{"formula": "clean (110)-oriented GaAs surface", "case": "reaction Bi (adatom) + As (top layer) → Bi (top layer) + As (adatom) (incorporation of an adatom), surface supercell of 1.35 nm²", "xc": "rev-vdW-DF2//r2SCAN+rVV10", "remark": "not checked against measurements", "energy change on incorporation (negative if favorable) [eV]": 0.61}